Computed values

formula, symmetry, system, theory, remark, result
tetragonal TiNbCu2, P4/mmm, at the lattice parameters of TiNbZn2, HSE, -, average DOS within approximately ±0.2 eV of the Fermi level 0.922 states/eV per atom; average vF 4.062 10⁵ m/s
LiZrSe2, P-3m1, +0.75% uniaxial strain along [0001], TM, -, average DOS within approximately ±0.2 eV of the Fermi level 0.394 states/eV per atom; average vF 5.297 10⁵ m/s; energy relative to the unstrained structure 0.253 meV atom⁻¹; uniaxial tensile stress (negative in compression) 0.662 GPa
Nb3Ru4Mo, P4/mmm, on the lattice of Nb3W4Mo, r²SCAN+SOC, -, average DOS within approximately ±0.2 eV of the Fermi level 1.515 states/eV per atom
CaCuNiP2, I-4m2, -, r²SCAN, -, average DOS within approximately ±0.2 eV of the Fermi level 0.254 states/eV per atom; direction-averaged Drude plasma frequency 4.323 eV; intraband plasma energy for polarisation parallel to the basal plane 4.284 eV; c-axis Drude plasma frequency 4.400 eV; orientationally averaged ρλ figure of merit 17.15 10⁻¹⁶ Ω m²; ρλ perpendicular to the c-axis 17.89 10⁻¹⁶ Ω m²
cubic LiRh2Ge, Fm-3m, -, GGA-PBEsol, -, average DOS within approximately ±0.2 eV of the Fermi level 0.255 states/eV per atom; average vF 8.466 10⁵ m/s; direction-averaged Drude plasma frequency 6.214 eV; orientationally averaged ρλ figure of merit 10.97 10⁻¹⁶ Ω m²
tetragonal Zr2Cd3, P4/nmm, at the lattice parameters of Zr2Au3, MS-PBEl, -, average DOS within approximately ±0.2 eV of the Fermi level 1.029 states/eV per atom
W2Ni, I4/mcm, -, DFT-LDA, -, average DOS within approximately ±0.2 eV of the Fermi level 1.026 states/eV per atom
rhombohedral Mg2Cu3Si, R-3m, -, HISS, -, average DOS within approximately ±0.2 eV of the Fermi level 0.220 states/eV per atom
orthorhombic Pt2PdSi, Fmmm, -, vdW-DF3-opt1, -, average DOS within approximately ±0.2 eV of the Fermi level 0.243 states/eV per atom
HfZrMo2Si2, Cm, -, optB88-vdW, -, average DOS within approximately ±0.2 eV of the Fermi level 0.593 states/eV per atom
trigonal SnMoS3Te, P3m1, -, rVV10, doubtful, average DOS within approximately ±0.2 eV of the Fermi level 0.366 states/eV per atom
L12 ZrPt3, Pm-3m, "ε_biax = +1.5% in the (001) plane, all other strains zero", GGA-PBEsol, -, average DOS within approximately ±0.2 eV of the Fermi level 0.163 states/eV per atom; average vF 3.741 10⁵ m/s; energy relative to the unstrained structure 11.98 meV atom⁻¹; average in-plane stress (tensile positive) 7.715 GPa
cubic Pt7Ga, Fm-3m, -, HSEsol, doubtful, average DOS within approximately ±0.2 eV of the Fermi level 0.927 states/eV per atom
tetragonal W2RuNi, P4/mmm, -, DFT-LDA, -, average DOS within approximately ±0.2 eV of the Fermi level 0.555 states/eV per atom; average vF 5.212 10⁵ m/s
tetragonal Pt8NiPd, P4/m, (001) plane strained biaxially by +1.6%, DFT-LDA, -, average DOS within approximately ±0.2 eV of the Fermi level 1.786 states/eV per atom; spin polarisation of the electronic states near the Fermi level -16.55 %; largest atomic spin magnetic moment 0.651 μB
cubic SrAg5, F-43m, -, OFR2, -, average DOS within approximately ±0.2 eV of the Fermi level 0.490 states/eV per atom
tetragonal Ru2CuNi, P4mm, -, GGA-PBEsol, -, average DOS within approximately ±0.2 eV of the Fermi level 1.102 states/eV per atom; average vF 3.436 10⁵ m/s; G_VRH 128.7 GPa; Young's modulus (Voigt–Reuss–Hill average) 329.3 GPa; elastic tensor component C11 462.9 GPa; elastic tensor component C12 113.5 GPa
tetragonal Nb2Cu, I4/mcm, -, HSE12, -, average DOS within approximately ±0.2 eV of the Fermi level 0.494 states/eV per atom
TiNbRu3Al, Amm2, -, GGA-PBEsol, -, average DOS within approximately ±0.2 eV of the Fermi level 0.205 states/eV per atom; G_VRH 120.2 GPa; Young's modulus (Voigt–Reuss–Hill average) 309.1 GPa; Voigt-Reuss-Hill Poisson ratio ν_VRH 0.285; isotropic aggregate VP 6.627 km/s; polycrystalline transverse sound velocity 3.631 km/s
BeCu4S4Te, R3m, -, r²SCAN+D4, -, average DOS within approximately ±0.2 eV of the Fermi level 0.548 states/eV per atom
cubic Ti2MoAl, Fm-3m, -, LAK, -, average DOS within approximately ±0.2 eV of the Fermi level 0.642 states/eV per atom; average vF 3.323 10⁵ m/s
CaNi2Ga, R-3m, -, MS1, -, average DOS within approximately ±0.2 eV of the Fermi level 0.603 states/eV per atom; average vF 4.479 10⁵ m/s
Ba2Rh2Si3Ge3, C2, -2.25% uniaxial strain along [001], HSE, -, average DOS within approximately ±0.2 eV of the Fermi level 0.344 states/eV per atom; energy relative to the unstrained structure 3.767 meV atom⁻¹; uniaxial tensile stress (negative in compression) -2.748 GPa
cubic V3Ru, Pm-3n, -, DFT-LDA, -, average DOS within approximately ±0.2 eV of the Fermi level 0.795 states/eV per atom
tetragonal CaRhNiGa2, I-4m2, -, HSE, -, average DOS within approximately ±0.2 eV of the Fermi level 0.332 states/eV per atom
Pt2B, P63/mmc, -, HSE, -, average DOS within approximately ±0.2 eV of the Fermi level 0.480 states/eV per atom
trigonal Ge6SiC, P3m1, (0001) plane strained biaxially by +1.5%, GGA-PBEsol, -, average DOS within approximately ±0.2 eV of the Fermi level 0.100 states/eV per atom; energy relative to the unstrained structure 4.963 meV atom⁻¹; average in-plane stress (tensile positive) 2.622 GPa
orthorhombic TaVCN, Imm2, -, r²SCAN, -, average DOS within approximately ±0.2 eV of the Fermi level 0.705 states/eV per atom; average vF 2.450 10⁵ m/s; direction-averaged Drude plasma frequency 3.852 eV; orientationally averaged ρλ figure of merit 9.883 10⁻¹⁶ Ω m²
tetragonal YC2, I4/mmm, -, r²SCAN, -, average DOS within approximately ±0.2 eV of the Fermi level 0.248 states/eV per atom; average vF 9.624 10⁵ m/s
tetragonal SrAg2Zn2, I4/mmm, -, r²SCAN+rVV10, -, average DOS within approximately ±0.2 eV of the Fermi level 0.445 states/eV per atom
hcp Al, P6_3/mmc, -1.6% [0001] uniaxial strain, DFT-LDA, -, average DOS within approximately ±0.2 eV of the Fermi level 0.406 states/eV per atom; average vF 15.02 10⁵ m/s; uniaxial tensile stress (negative in compression) -1.994 GPa
Cu4MnSe4, I-42m, -, r²SCAN, -, average DOS within approximately ±0.2 eV of the Fermi level 0.461 states/eV per atom; spin polarisation of the electronic states near the Fermi level 48.83 %; largest atomic spin magnetic moment 3.876 μB